Compound; System; Theory; Remark; Result
NH2/NH-terminated β-Si3N4(0001) (6.0 and 6.0 nm⁻², respectively); "etch step (*N)2Si(OH)2 + H2O(g) → (*N)Si(OH)3 + *NH (H2O breaking the Si-N back bond; once the site has reacted with 1 H2O; the site also has a dative bond to *NH2), 1.50 nm² surface cell"; RPBE//r2SCAN+rVV10; "not checked against measurements; other bonds change too"; "energy of the product relative to the separated reactants -1.25 eV; reaction energy relative to the separated reactants, at the most favorable site found -1.48 eV"
splitting of adsorbed SiCl2N(CH3)2 into adsorbed SiClN(CH3)2 and one chlorine adatom on the silicon-terminated (210) face of TiSi (axis lengths b < c < a); -; r2SCAN+rVV10//rev-vdW-DF2; not checked against measurements; reaction energy with each species adsorbed separately -0.17 eV
the reaction COOH* → CO2* + H* on Ir(111); -; r2SCAN+rVV10//rev-vdW-DF2; not checked against measurements; reaction energy with each species adsorbed separately 0.40 eV
dissociation of adsorbed CHCHC(CHC)CHC into adsorbed CCHC(CHC)CHC and H on Co(0001); -; r2SCAN+rVV10//rev-vdW-DF2; "not checked against measurements; its magnetic state may differ from rev-vdW-DF2's"; reaction energy with each species adsorbed separately 0.19 eV
Cu native-oxide surrogate, Cu2O(100) with 5.6 bridging OH per square nanometer; reaction AlMe2(OiPr) → AlMe(OiPr)* + Me* (AlMe2(OiPr) = isopropoxodimethylaluminium), 1.43 nm² supercell; rev-vdW-DF2//r2SCAN+rVV10; not checked against measurements; reaction energy to the adsorbed products relative to the separated reactants (annealed surface) -1.31 eV
reaction Ru(dmbd)(CO)3* + O* → Ru(dmbd)(CO)2* + CO2* on Ru(10-11); dmbd: 2,3-dimethylbutadiene; optB88-vdW//rev-vdW-DF2; this method puts whole depositions too far uphill; reaction energy with each species adsorbed separately 0.67 eV
SiOCH model surface of methylated a-SiO2 (2.8 Si-CH3/nm², 1.4 OH/nm²); "reaction [C5H15N2Si]* + Ru(tmm)(CO)3 → [C5H15N2Si]Ru(tmm)(CO)2* + CO (Ru(tmm)(CO)3 = tricarbonyl(trimethylenemethane)ruthenium) at a full inhibitor layer of tris(dimethylamino)(methyl)silane (bound by SiMe(NMe2)3 + H* → SiC5H15N2* + C2H7N; 0.7 per nm²), 1.45 nm² supercell"; rev-vdW-DF2//r2SCAN+rVV10; "not checked against measurements; one patch of a glass that a learned potential made; the slab may have a lower form"; "energy change of reaction from isolated reactants to adsorbed products 0.66 eV; overall reaction energy, separated reactants to separated products 0.86 eV"
*WOCl4 + *H → *WOCl3 + *HCl on W(110); -; optB88-vdW//rev-vdW-DF2; this method puts whole depositions too far uphill; reaction energy with each species adsorbed separately 1.10 eV
the reaction AlH2(acac)* → AlH(acac)* + H* on Al-terminated RuAl(100); acac: acetylacetonate; r2SCAN+rVV10//rev-vdW-DF2; this method puts whole depositions too far uphill; reaction energy with each species adsorbed separately 0.43 eV
decomposition of surface-bound Ta(C2H5)Br4 to surface-bound TaBr4 and C2H5 on aluminum-terminated Al3Ta(110); -; RPBE//rev-vdW-DF2; this method puts whole depositions too far uphill; reaction energy with each species adsorbed separately -1.08 eV
the reaction SiBrI3* → SiI3* + Br* on Si-terminated tetragonal MoSi2(112); -; r2SCAN+rVV10//rev-vdW-DF2; not checked against measurements; reaction energy with each species adsorbed separately -1.74 eV
amorphous HfO2 with 6.7 OH per nm²; "reaction [C2H5S]* + Hf(NMe2)4 → NMe2* + [C2H5S]Hf(NMe2)3 (Hf(NMe2)4 = tetrakis(dimethylamido)hafnium) at a full inhibitor layer of ethanethiol (bound by EtSH + OH* → C2H5S* + H2O; 3.3 per nm²), less one molecule per cell,, 1.19 nm² cell"; HSE06-D3(BJ)//r2SCAN+rVV10; "not checked against measurements; one patch of a glass that a learned potential made; the separated products may be too high"; overall reaction energy, separated reactants to separated products 0.34 eV
amorphous phase of Y2Si2O7; reaction Y-O + HF → Y-F + H-O of one molecule with one Y-O bond, avg. over 3 typical bond sites; PBE0-D3(BJ) on r2SCAN+rVV10 geometries; "the same calculation in r2SCAN+rVV10 missed its lab check on reaction energies; a learned potential made the glass; the search is unsure in glasses with a metal; many such bonds gave no path; at some sites the attacked bond doesn't fully break"; product-state energy with the free molecule plus empty glass as the zero of energy (negative = more stable) -0.50 eV
bare TiSi2(001) in the C54 phase; "reaction BuPO3H2 → O2P(OH)Bu* + H* (by O-H scission; BuPO3H2 = butylphosphonic acid), 1.57 nm² supercell"; r2SCAN+rVV10; "not checked against measurements; other bonds change too; the slab has a lower form"; energy change of reaction from isolated reactants to adsorbed products -2.49 eV
(2×1)-reconstructed Si(100) surface with each dimer atom capped by a single F; "etch step (*Si)SiF3 + H2O(g) → *SiH + SiF3(OH)(g) (H2O breaking the last Si-Si back bond; once the site has reacted with 2 F2), 1.18 nm² surface cell"; HSE06-D3(BJ)//r2SCAN+rVV10 with a CCSD(T) cluster correction; "not checked against measurements; may include the relief of strain in an etched pit"; "overall reaction energy (isolated reactants to isolated products) -1.33 eV; reaction energy before product desorption (relative to isolated reactants) -1.78 eV; E_des of the gaseous product 0.45 eV"
bilayer-stepped 4H-SiC(000-1), otherwise H-saturated; "reaction SiCl2(g) → SiCl2* (addition to dangling bonds; the Si atom bridges the two sites) at an atom of a step's edge and a top atom bonded to it (bare Si and bare C), 2.62 nm² surface cell"; HSE06-D3(BJ)//r2SCAN+rVV10 with a ωB97M-V cluster correction; not checked against measurements; E(product) − E(separated reactants) -2.37 eV